| Compound | Symmetry | Functional | Result |
|---|---|---|---|
| Ca4LiNa3Sn4Tl4 | P-43m | r²SCAN+D3(BJ)-ATM | E_form -0.46 eV atom⁻¹ |
| Ag2Cu3Pt | Pmmm | SevenNet-0 (machine-learned potential) | bulk elastic modulus 114 GPa |